Simulation summary

crystal, space group, case, functional, remark, result
elpasolite K2NaAlF6, -, -, r2SCAN, doubtful, hole mass (harmonic mean over directions) 3.603 m_e
ordered Mg0.5Zn0.5S0.75Se0.25, Amm2, -1% biaxial strain in the (100) plane, HSE06@PBE, -, calculated smallest direct gap 3.217 eV